DFT results

- Bi2RuTiO6 (space group R3, rhombohedral): hybrid DFT (HSE06) theoretical VBM–CBM gap 1.27 eV